DFT results

## CuInPt6 (P4/mmm, #123), neutral platinum-on-indium antisite, 32 atoms/cell
LDA results
remark: doubtful: the average over energy may be far from the value at the Fermi level itself, and can even change the other way
N(E) within ~0.4 eV of EF: 0.902 states/eV per atom

## 1T-Te2Zr (P-3m1, #164), gallium substitutional on zirconium, 25% Ga substitution
LDA (VWN) results
N(E) within ~0.4 eV of EF: 0.455 states/eV per atom

## NbS2Se2W (C2/m, #12)
optB88-vdW results
N(E) within ~0.4 eV of EF: 0.521 states/eV per atom

## B2 RuTi
HSE results
N(E) within ~0.4 eV of EF: 0.165 states/eV per atom